DFT results

RPBE on r2SCAN+rVV10 geometries predicts that one Ru atom on free-standing pristine monolayer 1H-WSe2, at 2% biaxial tension (remark: the same calculation in r2SCAN+rVV10 missed its lab check) has a −ΔE_ads at the most stable site, relative to the free atom of 1.79 eV and a saddle-point energy for permeation relative to the free atom of -0.76 eV.
r2SCAN-D4//ωB97X-D3(BJ) predicts that the electron-induced dipolar dissociation of gaseous TaCl3(OH) into TaCl3⁺ and OH⁻ (remark: not checked against measurements) has a thermodynamic threshold energy at 0 K of 10.75 eV.
harmonic transition-state theory on r2SCAN+rVV10//rev-vdW-DF2 predicts that the reaction CCN* → C2* + N* on Si-terminated tetragonal MoSi2(112) (remark: the same calculation in rev-vdW-DF2 missed its lab check on barriers; a much lower path may exist) has a log10 k_fwd (s⁻¹) at 200 °C of -6.6, a log10 k_fwd (s⁻¹) at 300 °C of -3.2 and a log10 k_fwd (s⁻¹) at 400 °C of -0.8.
ωB97M-V/SMD//B3LYP-D4 with no outer waters and a literature proton hydration energy predicts that the aqueous-phase reaction HNO3 = NO3⁻ + H⁺ (ligand, in any protonation state: nitrate) (remark: this method missed its lab check; the method's mean absolute error on like measurements is 3.0 log units) has a pK_a at 25 °C of -5.8 and a standard molar Gibbs energy of reaction at 25 °C of -33.0 kJ/mol.
CCSD(T)//ωB97X-D3(BJ) gives the gas-phase ion-pair formation e⁻ + Si(vinyl)4 → Si(vinyl)3⁺ + C2H3⁻ + e⁻ (remark: not checked against measurements) a thermodynamic threshold energy at 0 K of 9.53 eV.
r2SCAN-D4//PBE0-D3(BJ) gives the gas-phase reaction Y(dmae)3 → Y(dmae)2 + dmae (dmae: 2-dimethylaminoethoxo) (remark: not checked against measurements; the functionals disagree widely) a ΔH_diss(298 K) of the bond of 486.5 kJ/mol.
PBE0-D3(BJ) predicts that gaseous PtCl2 (remark: spin-orbit coupling is treated only roughly) has a broken-symmetry (BS) singlet energy referenced to the triplet of 25.1 kJ/mol.
r2SCAN+rVV10 predicts that the (010) 180° domain wall in orthorhombic Pca21 HfO2 (+2% biaxial strain orthogonal to the polarization axis, tetragonal pattern maintained and polar layers in register) (remark: not checked against measurements) has a wall energy of 275.4 mJ/m², a wall-migration barrier for the entire wall advancing one step, each O staying in its own cation tetrahedron of 145.4 mJ/m², a critical field for rigid domain-wall motion at 0 K with oxygen remaining in its cation tetrahedron of 9.8 MV/cm, a cross-wall polarization change (O staying in its cation tetrahedron) of 93.4 μC cm⁻² and an interfacial expansion normal to the DW of 16 pm.